Computed values

Task: estimate the HSE result for the (100) surface of HfCrN (P4/nmm) (4.6 Å film) (remark: doubtful).
Answer: calculated electronic band gap 0.00 eV

Q: What does GGA-PBEsol give for a Si dopant on an As site (next to 2 Al and 2 In) in In₂AlAs₃ (#20) (1/12 substitution) (remark: doubtful: it relaxed to a cell whose proportions differ from the given one's by over 8%)?
A: The substitution energy E_sub is 1.70 eV.

Q: What does PET-OMat-S (machine-learned potential) give for a neutral Rh monovacancy in ScRhAu₂ (#123) (32-atom supercell, referenced to the pure elements)?
A: The formation energy is 1.54 eV.

Task: estimate the GGA-PBEsol result for a (001) surface slab of LuVO₄ (ca. 8 Å thick, in the ordered crystal's own setting).
Answer: unit cell dimension a 4.851 angstrom, lattice parameter b 5.273 angstrom, mean distance to the closest neighbouring atom 1.814 angstrom and out-of-plane distance between the outermost atoms 7.060 angstrom

Task: estimate the GGA-PBEsol result for BaAu₂AlSn (#67).
Answer: DOS near E_F (about ±0.4 eV) 0.487 states/eV per atom

Task: estimate the GGA-PBEsol result for Se substituting for S in RbEuS2 (R-3m) (1 in 14).
Answer: unit cell dimension a 4.141 angstrom, lattice constant c 22.61 angstrom, ⟨d⟩ from the doped site to its 3 NNs 2.906 angstrom and per-atom volume change ΔV/V_0 0.863 %

Q: What does r²SCAN give for a neutral Ti-on-Ge antisite defect in Ti₆Ge₂Si (#157) (54-site supercell)?
A: The average displacement of first-nearest-neighbor atoms away from the defect site is 0.049 angstrom and the largest displacement of a host atom is 0.120 angstrom.

Task: estimate the r2SCAN+SOC result for Mo5B2P (I4/mcm).
Answer: cell volume per atom 12.4 Å³/atom

Q: What does GGA-PBEsol give for a Ca dopant on an Au site in Nb₃Au (#223) (1/8 substitution)?
A: The DOS near E_F (about ±0.4 eV) is 1.143 states/eV per atom.

Task: estimate the PBEsol+DMFT result for Cr₂Co₅Ni (#139).
Answer: maximum long-time d-shell magnetic moment in the paramagnetic phase 0.785 μ_B, largest instantaneous d-shell moment m_inst 2.193 μ_B and mass enhancement m*/m 1.686

Task: estimate the PET-MAD-S 1.6 (machine-learned potential) result for In₇AlP₄As₄ (#6).
Answer: E_f -0.40 eV per atom

Q: What does HSE06+D3 give for PtSeS (#10)?
A: The calculated electronic band gap is 1.00 eV.

Q: What does HSE give for Na₂MnGeO₄ (#7)?
A: The calculated widest band gap in the vicinity of the Fermi level is 2.943 eV, the calculated occupied-unoccupied gap is 2.943 eV and the largest single-site spin moment (m_max) is 4.239 μ_B.

Task: estimate the HSE result for a Hf dopant on a Ti site in Ti₆N (#12) (1/24 substitution).
Answer: DOS near E_F (about ±0.4 eV) 0.484 states/eV per atom

Q: What does r²SCAN give for Al₂SiSe (#122)?
A: The calculated E_g^dir is 1.651 eV.

Task: estimate the N12 result for In₃GaAsSb₃ (#8).
Answer: cell volume per atom 31.6 Å³/atom

Task: estimate the MS-PBEl result for the (110) surface of RbBaHgBi (F-43m) (11.9 Å film) (remark: doubtful: it includes the strain energy of another functional's geometry).
Answer: E_surf 0.22 J m-2

Task: estimate the r²SCAN result for MgTe (#136).
Answer: unit cell dimension a 7.794 angstrom and lattice constant c 4.640 angstrom

Task: estimate the HSE result for Rh₂Co₈Pt (#12) (remark: doubtful: the run may have ended in a false, metastable or unconverged electronic or spin state).
Answer: net magnetic moment μ 1.67 μB/atom

Task: estimate the LAK result for Al₂NP(112̄0) (#160) (film 3.5 angstroms in thickness).
Answer: ionization energy 6.15 eV

Task: estimate the GGA-PBEsol result for Ti₆NO(101̄0) (#163) (film 8.9 angstroms in thickness).
Answer: E_surf 2.16 J m-2

Task: estimate the HSE result for YNi₂Ge(101̄0) (#194) (film 10.5 angstroms in thickness).
Answer: DOS near E_F (about ±0.2 eV) 0.458 states/eV per atom

Task: estimate the r²SCAN result for Cu₆InSn (#187).
Answer: DOS near E_F (about ±0.2 eV) 0.297 states/eV per atom

Task: estimate the GGA-PBEsol result for Sc4CSeS (Imma).
Answer: E_f -1.27 eV per atom